First-principles data

When La7Ru3 (Pnma) is calculated with r2SCAN+rVV10, the shear modulus is 15 GPa and the Young's modulus is 41 GPa.
We ran r2SCANh on CaCo4O8 (C2/m) and found that its calculated band gap is 1.54 eV.
We ran BEEF-vdW, on RPBE's structures on the (100) surface of Zr2Se (Pnnm) and found that its adsorption energy of H by BEEF-vdW is -1.20 eV.
When the (011) face of BaSr2RhO5 (Immm) is calculated with r²SCAN (remark: may be polar), the surface energy is 1.23 J/m².
We ran the study of adsorption in HSE06 (starting from r2SCAN's structures) on the (110) face of NiCdBi (F-43m) and found that its adsorption energy of H by HSE06 is -0.228 eV.
We ran r²SCAN on Sc4TlS2 (Cmcm) and found that its elongation of the equilibrium shape is 1.19, its flatness of the equilibrium shape is 1.02, its share of the equilibrium shape on its main form of face is 53 %, its mean surface energy of the equilibrium shape is 1.009 J/m², its formation energy of a 5 nm particle is -1.213 eV per atom and its sphericity of the equilibrium shape is 0.90.
We ran r²SCAN on LiLaSe2 (R-3m) and found that its energy of formation is -1.97 eV per atom.
We ran r²SCAN on the (11-1) face of Sr5Sn2N6 (C2/c) and found that its surface energy is 0.77 J/m².